According to r²SCAN, Na<sub>3</sub>AuGe<sub>4</sub> (Pmmn) has a field gradient Vzz (Au) of -35.4 ×10²¹ V/m², a field gradient's asymmetry (Au) of 0.64, a quadrupole coupling size (Au) of 468 MHz and a highest NQR line (Au) of 249 MHz.
At the HSE level, Bi<sub>2</sub>ZnRhO<sub>6</sub> (R3) shows a calculated band gap of 0.37 eV.
According to r²SCAN, Al<sub>5</sub>As<sub>3</sub>Se<sub>3</sub> (Pmm2) has a rms displacement along one axis at 298 K (Al) of 0.097 Å, a rms displacement along one axis at 298 K (As) of 0.089 Å and a rms displacement along one axis at 298 K (Se) of 0.104 Å.
At the HSE06 + spin-orbit coupling level, hole transport in scrutinyite (lead(IV) oxide) shows a highest power factor over relaxation time (300 K) of 16 ×10¹⁰ W/(m K² s), a highest power factor over relaxation time (600 K) of 37 ×10¹⁰ W/(m K² s) and a highest power factor over relaxation time (900 K) of 39 ×10¹⁰ W/(m K² s).
According to r²SCAN, amorphous Sb11S73Se16 has a static dielectric constant of 6.652.
According to r²SCAN, 193Ir Mössbauer spectroscopy of ZrIrGe (Pnma) has a quadrupole splitting (Ir) of -1.37 mm/s, a field gradient Vzz (Ir) of -8.26 ×10²¹ V/m² and a field gradient's asymmetry (Ir) of 0.69.
At the r²SCAN level, barium zinc niobate (P-3m1) shows an electron polaron mass of 2.3 m_e.
According to r²SCAN, Ca<sub>8</sub>Pd<sub>5</sub>Au (I-4) has a field gradient Vzz (Au) of -9.07 ×10²¹ V/m², a field gradient's asymmetry (Au) of 0.00, a quadrupole coupling size (Au) of 120 MHz and a highest NQR line (Au) of 60.0 MHz.
At the r²SCAN level, BaAu(HF<sub>2</sub>)F<sub>4</sub> (P-1) shows a field gradient Vzz (Au) of -18.1 ×10²¹ V/m² and a field gradient's asymmetry (Au) of 0.52.
According to r²SCAN, V<sub>4</sub>Ru<sub>5</sub>Pd (P4/mmm) has a Curie temperature of 109 K.
According to r²SCAN, the 197Au Mössbauer spectrum of Ba3AuAl4 (Pmmn) has a quadrupole splitting (Au) of -4.29 mm/s, a field gradient Vzz (Au) of -38.5 ×10²¹ V/m² and a field gradient's asymmetry (Au) of 0.57.
At the r2SCAN+rVV10 level, CsHgSbTe<sub>3</sub> (Cmc2<sub>1</sub>) shows a quadrupole coupling size (Hg) of 119 MHz and a highest NQR line (Hg) of 62.5 MHz.
According to r2SCAN with HSE06 band edges, a F dopant on an O site (F<sub>O</sub>) in BaSi<sub>6</sub>ON<sub>8</sub> (Imm2) (remark: further charges may be stable) has an emission width at 300 K (hole capture at charge -1) of 0.86 eV.
According to r2SCAN with HSE06 band edges, a La dopant on a Ba site (La<sub>Ba</sub>) in Ba<sub>2</sub>HfO<sub>4</sub> (I4/mmm) (at the chemical potential limit most favorable to the defect) (remark: further charges may be stable) has a formation energy with Fermi level at valence band top (charge +1) of -3.31 eV.
At the r2SCAN+rVV10 level, 197Au Mössbauer spectroscopy of C<sub>12</sub>H<sub>12</sub>AuClF<sub>6</sub>N<sub>3</sub>P (P-1) shows a quadrupole splitting (Au) of 2.15 mm/s, a field gradient Vzz (Au) of 20.1 ×10²¹ V/m² and a field gradient's asymmetry (Au) of 0.22.
At the G0W0 from HSE06 level, BiVO<sub>2</sub>(SeO<sub>3</sub>)<sub>2</sub> (P2<sub>1</sub>/c) (r²SCAN-relaxed geometry) shows a calculated band gap of 4.16 eV.
According to r2SCAN + spin-orbit coupling, VNi<sub>4</sub>Ga<sub>3</sub> (P4/mmm) has a magnetic anisotropy constant of -0.20 MJ/m³ and a magnetic anisotropy energy of -0.12 meV per magnetic atom.
According to r2SCAN+rVV10, hexagonal BeO(11-20)/SiO<sub>2</sub>(101) (I-42d) has a work of separation of 1.22 J/m² and an interface dipole of -0.93 eV.
At the r2SCAN+rVV10 level, BiClTe on HfS3 shows an interface dipole of 0.034 eV.
According to r²SCAN, YMnCoC<sub>2</sub> (I-4m2) has a Curie Weiss temperature of 72 K.
According to r²SCAN, V2O5 (Cc) (at 300 K) has a frequency below which heat is carried (50%) of 57 cm-1 and a frequency below which heat is carried (90%) of 278 cm-1.
According to r2SCAN + spin-orbit coupling, orthorhombic LuFeO<sub>3</sub> (Pnma) has an orbital moments (spins along c, Fe) of 0.017 μB and an orbital moments (spins along a, Fe) of 0.016 μB.
According to r²SCAN, La<sub>2</sub>EuRhPt<sub>2</sub>Pb<sub>3</sub> (Amm2) has a field gradient Vzz (Pt) of 38.8 ×10²¹ V/m² and a field gradient's asymmetry (Pt) of 0.18.
According to r²SCAN, 197Au Mössbauer spectroscopy of Mg<sub>7</sub>Ag<sub>2</sub>Au<sub>2</sub> (Imm2) has a quadrupole splitting (Au) of 0.63 mm/s, a field gradient Vzz (Au) of 5.34 ×10²¹ V/m² and a field gradient's asymmetry (Au) of 0.83.
At the HSE06 + spin-orbit coupling level, Tl<sub>3</sub>SbS<sub>4</sub> (P-1) shows a undoped Seebeck coefficient with scattering by density of states (900 K) of -914 μV/K.
At the r2SCAN + spin-orbit coupling level, Bi<sub>4</sub>MnS<sub>7</sub> (C2/m) shows an orbital moments (spins along [0.24 −0.77 1], Mn) of 0.005 μB and an orbital moments (spins along [0.54 1 0.09], Mn) of 0.008 μB.
At the r2SCAN+U level, Fe₄Cu₃SmO₁₂ (Im-3) (T = 300 K) shows a lattice thermal conductivity in 100 nm grains of 4.4 W/(m K), an isochoric heat capacity of 3.15 MJ/(m³ K), a heat capacity weighted anharmonic linewidth percent of frequency of 1.8 and a cubic forces at classical thermal displacements percent of harmonic of 14.
At the r²SCAN level, 193Ir Mössbauer spectroscopy of Ir<sub>2</sub>ZrSn (P6<sub>3</sub>/mmc) shows a quadrupole splitting (Ir) of -3.49 mm/s, a field gradient Vzz (Ir) of -22.6 ×10²¹ V/m² and a field gradient's asymmetry (Ir) of 0.00.
According to r2SCAN with HSE06 band edges, an Al dopant on a Hf site (Al<sub>Hf</sub>) in Ca<sub>2</sub>HfO<sub>4</sub> (Pbam) (at the chemical potential limit most favorable to the defect) has a formation energy with Fermi level in mid gap of 0.52 eV.
At the r²SCAN level, Li<sub>2</sub>LaNpO<sub>2</sub>Se<sub>2</sub> (P4mm) shows a band centre from the valence band top (filled shells, Np 5f) of -0.21 eV.
At the r²SCAN level, CaIr3Sn2 (P6/mmm) shows a quadrupole coupling size (Ir) of 184 MHz and a highest NQR line (Ir) of 92.4 MHz.
At the r2SCAN shifted to the HSE06 gap level, CsCu(SO<sub>4</sub>)<sub>2</sub> (C2/m) shows a direct absorption at 589 nm of 9.6 per μm.